| Formula | Space group | System | Functional | Remark | Equilibrium interstitial diffusion activation energy Q in the Nb-rich limit, measured from its lowest-energy site [eV] | Equilibrium interstitial diffusion activation energy Q in the Si-rich limit, measured from its lowest-energy site [eV] |
|---|---|---|---|---|---|---|
| NbSi2 | P6222 | dissolved Co, rich limits set by the pure elements or spontaneous vacancies, ignoring other compounds | PBEsol on r2SCAN geometries | not checked against measurements | 2.84 | 3.39 |